Simulation summary

an O vacancy with added N near the interface of amorphous Al2O3 on amorphous InGaZnO4, 6.4 Å into the amorphous InGaZnO4 from interface 1 | HSE (remark: one site in one model; the defect moves or rebonds away from this site; a lower structure may be missing; not checked against measurements) | N binding energy with EF at the conduction band edge of a-InGaZnO4 (free-atom reference, positive = bound) 3.52 eV
V_O–N complex near the a-SiO2/a-InGaZnO4 interface, 1.3 Å into the amorphous InGaZnO4 from interface 1 | r²SCAN (remark: one site in one model; a lower structure may be missing; includes a wider rearrangement of the stack; not checked against measurements) | nitrogen binding energy (positive when bound, relative to the free atom) for a charge-conserving reaction at q = +2 1.60 eV